First-principles data

[transition-state theory on rev-vdW-DF2//r2SCAN+rVV10] a-SiO2 slab with 4.1 surface OH per nm², reaction O-H* + MoF6 → O-MoF5* + HF at a full inhibitor layer of acetylacetone (enol) (bound by Hacac → C5H7O2* + H*; 0.7 per nm²), cell footprint 1.45 nm², gas pressure set to 10 Pa (remark: not checked against measurements; one patch of a glass that a learned potential made; the slab has a lower form; with estimated vibrations): log₁₀ of the net reaction rate per surface site (s⁻¹) at 250 °C, side reactions ignored = -1.9, log₁₀ of the net reaction rate per surface site (s⁻¹) at 400 °C, side reactions ignored = -1.3, log₁₀ of the net reaction rate per surface site (s⁻¹) at 550 °C, side reactions ignored = -0.8